compound	functional	Eckart tunneling correction factor for the highest transition state at 100 °C	Eckart tunneling correction factor for the highest transition state at 200 °C	Eckart tunneling correction factor for the highest transition state at 300 °C	Eckart tunneling correction factor for the highest transition state at 400 °C
ligand exchange between W(CH3)6 and SiH3N(CH3)2 to give W(N(CH3)2)(CH3)5 and SiH3CH3 in the gas phase	ωB97M-V//ωB97X-D3(BJ)	1.1	1	1	1
the gas-phase protolysis BCl2F + HF → BClF2 + HCl	ωB97M-V//ωB97X-D3(BJ)	1.8	1.4	1.3	1.2
gas-phase reaction SiClI(CH3)2 + HI → SiClI2CH3 + CH4	ωB97M-V//ωB97X-D3(BJ)	1.1	1.1	1	1
gas-phase reaction Ta(CH3)3ClI + HI → Ta(CH3)3I2 + HCl	ωB97M-V//ωB97X-D3(BJ)	1.1	1.1	1	1
gas-phase oxidative addition Rh(C2H4)Cp + HF → RhH(C2H4)CpF	ωB97M-V//ωB97X-D3(BJ)	2.2	1.6	1.4	1.3
vapor-phase conversion of Pt(CH3)2(CO) and N2O to PtO(CH3)2(CO) and N2 via oxygen transfer	ωB97M-V//ωB97X-D3(BJ)	1.4	1.2	1.1	1.1
oxidative addition PtCl2(CO)(g) + PH3(g) → PtH(PH2)Cl2(CO)(g)	ωB97M-V//ωB97X-D3(BJ)	1	1	1	1
the gas-phase protolysis Al(N(CH3)2)3 + N2H4 → Al(N(CH3)2)2(NH2NH) + HN(CH3)2	ωB97M-V//ωB97X-D3(BJ)	1	1	1	1